Simulation summary

DFT (LDA) run on rock-salt lithium chloride(001) slab, slab thickness = 12.8 Å finished: conduction band minimum below the vacuum level = 1.58 eV